DFT results

Cd2ScPaO6 in R3 by r2SCAN => m*_DOS (electrons) 0.53 m_0, NC (300 K) 9.7e+18 cm⁻³, energy separation to the next conduction band 0.31 eV, mh 4.3 m_0, effective hole mass for density of states calculations 12 m_0, effective density of states in the valence band at room temperature 1e+21 cm⁻³
CuZnSi₂O₆ in C2/c by r2SCAN+U => number of electrons in occupied 3d states per Cu atom 9.2, occupied Cu 3d band centre relative to the VBM -3.15 eV, number of electrons in occupied 3d states per Zn atom 9.9, occupied Zn 3d band centre relative to the VBM -4.23 eV, number of electrons in occupied 3p states per Si atom 0.9, occupied Si 3p band centre relative to the VBM -4.80 eV